Formula, Space group, Case, Method, Remark, Result
TiTa3C4, -, "(11-20) film, film thickness ~8 Å, {110}-oriented with respect to the parent cubic axes", GGA-PBEsol, -, DOS near E_F (about ±0.2 eV) 0.351 states/eV per atom
(001) In2NiY surface, "Cmcm, #63", 10.9 Å thick layer, mBEEF, -, DOS near E_F (about ±0.2 eV) 0.753 states/eV per atom
(110) ZnPdZrMg surface, "F-43m, #216", 4.6 Å thick layer, HSE, -, DOS near E_F (about ±0.2 eV) 0.344 states/eV per atom
SnAuCu, "I4/mmm, #139", -, r²SCAN+SOC, -, DOS near E_F (about ±0.2 eV) 0.286 states/eV per atom
(110) AuPd4W surface, "Pmmm, #47", 4.5 Å thick layer, MS-PBEl, "doubtful: the average over energy may be far from the value at the Fermi level itself, and can even change the other way", DOS near E_F (about ±0.2 eV) 0.617 states/eV per atom
(100) Ni2UP2 surface, "I4/mmm, #139", 5.6 Å thick layer, DFT-LDA, -, DOS near E_F (about ±0.2 eV) 1.564 states/eV per atom; highest spin moment of any atom 1.881 μ_B
Ni5GeAs2, -, "(001) film, about 11 Å thick (on the ordered crystal's own axes), with P for the outermost As", r²SCAN, -, DOS near E_F (about ±0.2 eV) 0.576 states/eV per atom
Ga2MoTa3C2, "P3m1, #156", -, r²SCAN+SOC, -, DOS near E_F (about ±0.2 eV) 0.408 states/eV per atom